{"formula": "YHfONS", "sg": "P3m1", "xc": "r2SCAN meta-GGA", "calculated least direct gap [eV]": 3.05}
{"formula": "NaLiGa6Sn2P8", "sg": "P3m1", "case": "temperature: 300", "xc": "r2SCAN+rVV10", "lattice thermal conductivity along c at 300 K by the Boltzmann equation in r2SCAN [W/(m K)]": 1.85}